{"formula": "brucite MgH₂O₂", "case": "under +4.5% shear between [0001] and [11̄00]", "xc": "HSE06@PBE", "computed smallest direct gap [eV]": 6.338}
{"formula": "FeNi₂F₉", "sg": "P3̄m1", "xc": "PBE+U", "largest spin moment on one atom [μB]": 4.370}
{"formula": "Y2TaNbO8", "sg": "C2", "case": "+0.75% uniaxial strain along [001]", "xc": "MACE-MPA-0 (machine-learned potential)", "lowest optical phonon at the zone centre (negative if imaginary) [cm⁻¹]": 107.7}
{"formula": "MnFePtNi", "sg": "Pmmm", "case": "under biaxial strain of -0.8% in the (001) plane", "xc": "PBEsol", "longest distance from Pt to its first shell of neighbours [Å]": 2.596, "strain normal to the (001) plane [%]": 0.787}